First-principles data

Calculations on an O atom (bonded to 2 Ga and 1 Zn; 3.23 Å from the defect) at an O vacancy (charge +2; the missing O was bonded to 3 Ga; nearest metals Ga at 1.7 Å, Ga at 2.4 Å, Ga at 2.7 Å, Ga at 2.9 Å and Ga at 3.2 Å) in Ga-Zn-O in the amorphous phase (Ga:Zn at. ratio 5:1) with DFT-r2SCAN (remark: such values missed their lab check; a learned potential made the glass) yield an oxygen-17 quadrupolar coupling C_Q of 5.29 MHz and an EFG asymmetry parameter η of 0.41.